{"formula": "monoclinic (P21/c) ZrO2 with Fe on 6.25% of the cation sites and compensating vacancies on 1.56% of the O sites", "case": "stress-free, one quasi-random Zr30Fe2O63 cell", "xc": "r²SCAN+rVV10", "beta angle of the monoclinic unit cell [degrees]": 99.2, "cell volume normalised by the number of cation sites [Å^3]": 34.89, "net spin magnetic moment of the simulation cell, parallel initial spins [μ_B]": 10}